Computed values

1. bare Ru(0001), isopropoxodimethylaluminium adsorbed on a full inhibitor layer of acetic acid (bound by AcOH → C2H3O2* + ½ H2; 7.6 per nm²), less one molecule per cell,, 1.57 nm² cell: r2SCAN+rVV10 (remark: not checked against measurements; the inhibitors move aside, over an unknown barrier) molecular adsorption energy (negative if bound) -1.17 eV